Simulation summary

- non-crystalline SiO2 with 4.1 surface OH groups per square nanometer, reaction O-H* + SiMe3(NEt2) → O-SiMe3* + HNEt2 (SiMe3(NEt2) = (diethylamino)trimethylsilane), 1.45 nm² supercell, gas pressure 10 Pa: transition-state theory on ωB97M-V//r2SCAN+rVV10 (remark: r2SCAN+rVV10 missed its lab check on sticking probabilities; one patch of a glass that a learned potential made; the reference surface relaxed to a lower form; the slab has a lower form) log10 kr (reverse reaction, kr in s⁻¹) at 250 °C 1.1, log10 of the reaction probability per impingement at T = 250 °C -2.3
- W, migration of the oxygen interstitial, path: the lowest for long-range travel: DFT (PBEsol) (remark: this method missed its lab check) migration barrier at a hydrostatic volumetric strain of -1.5% 0.178 eV, migration barrier at a hydrostatic volumetric strain of +1.5% 0.210 eV, activation energy for migration in the most favorable orientation, (110) biaxial strain of -2% 0.099 eV, activation energy for migration in the most favorable orientation, uniaxially stressed along [100] to -1% strain 0.141 eV, activation energy for migration in the most favorable orientation, uniaxially stressed along [100] to +1% strain 0.097 eV
- (2×1) Si(100) with Br on every dimer atom, one each, etch step (*Si)2(*SiBr)SiBr + H(g) → Si-H-Si, with the radical bridging the two atoms whose bond has parted (H• breaking the Si-Si back bond), 1.18 nm^2 surface supercell: HSE06-D3(BJ)//r2SCAN+rVV10 with a CCSD(T) cluster correction (remark: this method missed its lab check on barriers; semilocal DFT tends to lower or remove radicals' barriers; the saddle covers only a later part of the step) activation barrier relative to the initial state 0.17 eV, transition state energy with respect to the separated reactants -0.28 eV
- a-InGaZnO4 (cooling rate 3 K/ps), O atom (bonded to 1 In, 1 Ga and 1 Zn; 3.81 Å from the defect) at an O vacancy holding one H (charge -1; as H on metal; the missing O was bonded to 2 In and 1 Zn; nearest metals In at 1.8 Å, In at 1.8 Å, Zn at 2.0 Å, Ga at 3.0 Å and Ga at 3.4 Å): DFT (r2SCAN) (remark: such values missed their lab check; a learned potential made the glass; metals trap two of the electrons, and in HSE06 such forms are almost never as stable as charge +1) ¹⁷O quadrupole coupling constant (C_Q) 3.73 MHz, EFG asymmetry parameter η 0.26
- SiMe3F adsorbed on amorphous Al2O3 with 7.2 OH per nm², 0.90 intact molecules per nm²: rev-vdW-DF2//r2SCAN+rVV10 (remark: not checked against measurements; one small patch, and a learned potential made the glass; the surface is metastable, as it has a lower form) adsorption energy (negative if bound) -0.71 eV
- clean Mo(110), reaction Hf(NMe2)4 → C8H23HfN4* + H* (by C-H scission; Hf(NMe2)4 = tetrakis(dimethylamido)hafnium) at a full inhibitor layer of butylphosphonic acid (bound by BuPO3H2 → PC4H10O3* + ½ H2; 5.9 per nm²), less one molecule per cell,, 1.54 nm² supercell, gas pressure 10 Pa: transition-state theory on optB88-vdW//r2SCAN+rVV10 (remark: not checked against measurements; a structure isn't fully relaxed; from a constrained structure, not a true saddle; the inhibitors move aside, over an unknown barrier; the reference layer relaxed to a lower form; with estimated vibrations) log10 of the first-order rate constant for reaction of the adsorbed species, in s⁻¹, at 250 °C -60.9
- WSi2 (C11b), (3 3 10)[1-10] symmetric tilt grain boundary: RPBE (remark: not checked against measurements) GBE (grain boundary energy) 2.016 J m⁻²
- isolated neutral Se–Cs diatomic system, lowest state found, E(AB) − E(A) − E(B): scalar-relativistic MP2 (remark: not checked against measurements) V(r = 2.2 Å) 0.664 eV, V(r = 2.4 Å) -1.056 eV, V(r = 2.6 Å) -1.904 eV
- β-Si3N4(0001) (NH2: 6.0 nm⁻², NH: 6.0 nm⁻²), band of the symmetric C-H stretch of CH3 bonded to C (mixed with the symmetric C-H stretch of CH2 bonded to two C; one mode per cell) at the reacting site after the step N-H* + Si(nPr)Cl3 → N-Si(nPr)Cl2* + HCl, supercell cross-section 1.5 nm²: DFT (PBEsol) (remark: the product may have lower forms) avg. bond length (stretching bonds) 1.104 angstrom
- zinc-blende GaAs in F-43m, As on Ga's site, net spin 0 μB at charge +2 and 1 μB at charge +1: HISS ΔQ (+2/+1) 1.81 amu^½ Å, max. atomic displacement, +2/+1 0.08 angstrom
- LaOs2B2 in Fddd, r2SCAN structure, axes a < b < c: HSE06 + Boltzmann transport with a constant mean free path (remark: not checked against measurements) orbital MR (B ⊥ I, Bλ = 100 T nm, three-axis average) 1.4 %, orbital MR (B ⊥ I, Bλ = 1000 T nm, three-axis average) 41 %, three-axis-averaged longitudinal orbital magnetoresistance at Bλ = 100 T·nm 0.35 %, three-axis-averaged longitudinal orbital magnetoresistance at Bλ = 1000 T·nm 6.9 %
- the gas-phase dissociation Ru(EtCp)(dmpd)⁻ (rearranged) → Ru(EtCp)⁻ + dmpd, dmpd: 2,4-dimethylpentadienyl: ωB97M-V//ωB97X-D3(BJ) (remark: not checked against measurements; a ground state's spin is unsure; the ion is at best metastable) ΔE_diss(0 K) 4.25 eV
- amorphous In-Ga-Zn oxide (In:Ga:Zn = 1:1:4), O atom (bonded to 2 Ga and 2 Zn; to 2 Ga and 1 Zn without the defect; 3.03 Å from the defect) at interstitial H (charge -1; as H on metal; nearest metals Zn at 1.6 Å, Zn at 1.9 Å, Zn at 2.6 Å, Zn at 2.8 Å and Zn at 2.9 Å): DFT (r2SCAN) (remark: such values missed their lab check; a learned potential made the glass; usually not the lowest form at this charge; includes a lasting rearrangement of the glass) ¹⁷O quadrupole coupling constant (C_Q) 5.60 MHz, EFG asymmetry parameter η 0.37
- defective monoclinic Hf0.5Zr0.5O2 (P21/c) containing non-charge-compensated O vacancies, 4.69% of O sites, zero stress, one Hf16Zr16O61 special quasirandom structure (SQS): DFT (r2SCAN) (remark: not checked against measurements) short lattice constant of the pseudocubic cell 5.125 angstrom, intermediate edge length of the pseudocubic cell 5.209 angstrom, maximum pseudocubic lattice parameter 5.279 angstrom
- elementary step SiCl2SiCl3* → SiCl3* + SiCl2* on CoSi(100) with mixed Co/Si termination: optB88-vdW//rev-vdW-DF2 (remark: not checked against measurements; an adsorbate has partly split) ΔE_rxn (species adsorbed separately) -0.29 eV
- Ru(0001) with adsorbed CHCHCHC(CH)CHC: r2SCAN+rVV10//rev-vdW-DF2 (remark: the same calculation in rev-vdW-DF2 missed its lab check) formation energy relative to CH4(g) and H2(g) 6.51 eV
- sinoite (Si2N2O), oxygen on the nitrogen site adjacent to nitrogen on the oxygen site, charge -2, atom: N with 3 Si at 1.68 to 1.79 Å, 2.3 Å from the defect: PBEsol ΔSCF on r2SCAN geometries (remark: such values missed their lab check) ΔBE(N 1s) vs. defect-free bulk -2.20 eV
- chlorine incorporated in place of oxygen in an amorphous In-Ga-O network (In-to-Ga ratio of 1 to 1), average over sites: DFT (r2SCAN) (remark: a learned potential made the glass; not checked against measurements) reaction energy for filling the oxygen vacancy with ½Cl2 (charge state +2 → +1, Fermi level at the CBM, negative if favorable) -1.85 eV
- Si–Br bond cleavage in SiH3-Br by OH⁻ in aqueous solution, 1 M etchant, +3 explicit H2O, direct reaction, no adduct formed: r2SCAN-D4/SMD//B3LYP-D4 (remark: this method missed its lab check; no saddle was found, so a constrained structure stands in for it; in ωB97M-V/SMD it lies below a neighboring minimum, so is no barrier from that side) free-energy barrier from the separated reactants for Si–O bond formation and Si–Br bond cleavage with hydrogen transfer at 25 °C 28.8 kJ mol⁻¹
- Ir(111) with a quarter monolayer of O adsorbed at fcc hollows in a (2×2) pattern, C atom (in C4F5; bonded to F and 2 C, and to Ir of the surface; one of 2 alike) of reacted hexafluorobutadiene (split into F (on Ir) and C4F5 (on Ir and O)), surface coverage 0.98 nm⁻²: r2SCAN ΔSCF on r2SCAN+rVV10 geometries (remark: not checked against measurements; other products may be lower) core-level C 1s binding-energy shift (relative to C bonded to 2 C and F in gaseous C4F6, after adding the adsorbate-free surface's work function) -2.89 eV, initial-state part of the C 1s shift (relative to C bonded to 2 C and F in gaseous C4F6, after adding the adsorbate-free surface's work function) 0.58 eV, final-state (screening) part of the C 1s shift (relative to C bonded to 2 C and F in gaseous C4F6, after adding the adsorbate-free surface's work function) -3.47 eV
- ion-pair production in the gas phase (e + SiH3(OCH2CF3) → SiH3⁺ + OCH2CF3⁻ + e): r2SCAN-D4//ωB97X-D3(BJ) (remark: not checked against measurements) Eth (thermochemical, 0 K) 10.38 eV
- V_O with added Cl near the a-Al2O3/a-InGaZnO4 interface, 0.7 angstroms inside the InGaZnO4 (amorphous) from interface 2: DFT (r2SCAN) (remark: one site in one model; not checked against measurements) Eb(Cl) at constant q = +1 (vs. free Cl atom, Eb > 0 means bound) 5.07 eV
- reaction CNH* → CN* + H* on C49-TiSi2(021): non-spin-polarized r2SCAN+rVV10//rev-vdW-DF2 in VASP (remark: the same calculation in rev-vdW-DF2 missed its lab check; these minima needn't be the lowest) ΔE‡_fwd relative to the local minimum adjoining the TS on the reactant side 0.060 eV, reverse reaction barrier, Eb,rev, from the minimum reached by downhill relaxation from the TS to the product side 0.711 eV
- amorphous In-Ga-Zn oxide (In:Ga:Zn = 2:1:1), O atom (bonded to 3 In and 1 Zn; 2.63 Å from the defect) at interstitial H (charge -1; as a hydroxyl; nearest metals Zn at 2.3 Å, In at 2.6 Å, In at 2.7 Å, In at 3.0 Å and In at 3.0 Å): LAK on r2SCAN geometries (remark: such values missed their lab check; a learned potential made the glass; it may ionize in a larger cell; metals trap two of the electrons, and in HSE06 such forms are almost never as stable as charge +1) ¹⁷O quadrupole coupling constant (C_Q) -1.93 MHz